Computed values

compound, symmetry, case, theory, remark, result
RhAl3S6, R-3, "(11-20) surface, 9.0 Å film", rev-vdW-DF2, -, electron affinity 5.69 eV
cubic NpTe, Fm3̄m, "Ta dopant on a Np site, 1-in-16 replacement", LDA, -, density of states within about 0.4 eV of the Fermi level 3.382 states/eV per atom; spin polarisation near the Fermi level 84.30 %; net spin moment of the cell 65.08 μB; largest spin moment on one atom 3.888 μB
orthorhombic CuKSe₃Zr, Cmcm, -, LDA, -, theoretical gap between filled and empty levels 0.176 eV
trigonal BaGa₂LaPd₂, P3̄m1, "Au dopant on a Pd site, 1-in-8 replacement", GGA-PBEsol, doubtful, substitution energy 0.01 eV
rhombohedral AlIn₂N₃, R3, "C dopant on a N site (site 2 of 4), 1-in-24 replacement", HSE, -, theoretical gap between filled and empty levels 0.621 eV; net spin moment of the cell 1 μB; largest spin moment on one atom 0.287 μB
WPd8, I4/mmm, -, PET-OMAD-S (machine-learned potential), -, elastic constant C44 98.15 GPa; highest zone-centre vibration of the computed cell 220.9 cm⁻¹; Poisson's ratio (Hill average) 0.341; longitudinal speed of sound in a polycrystal 4.834 km/s; transverse speed of sound in a polycrystal 2.377 km/s; elastic Debye temperature 325.7 K
A15 GeMo₃, -, "Rh dopant on a Mo site, 1-in-24 replacement", r²SCAN, -, lattice constant a 4.932 Å; mean distance from the doped site to its 14 nearest neighbours 2.872 Å; change in volume per atom -0.140 %
tetragonal AlBaGa₃(100), I4mm, slab thickness = 11.4 Å, N12, doubtful, density of states within about 0.2 eV of the Fermi level 0.474 states/eV per atom
rhombohedral As₂SeTe₂, R3̄m, "nanosheet, thickness of 2 layers", HSE06+D3, -, electron affinity 4.00 eV
trigonal CNNb₂(112̄0), P3m1, slab thickness = 4.6 Å, HSE, -, density of states within about 0.2 eV of the Fermi level 0.368 states/eV per atom
monoclinic F₃N₂OSr₆(010), C2/m, slab thickness = 5.6 Å, r²SCAN, "doubtful: the average over energy may be far from the value at the Fermi level itself, and can even change the other way", density of states within about 0.2 eV of the Fermi level 0.269 states/eV per atom
rhombohedral CHf₄N₆Ti₃, R3m, "S dopant on a N site (site 2 of 6), x_S = 5.56%", optB86b-vdW, -, density of states within about 0.4 eV of the Fermi level 0.358 states/eV per atom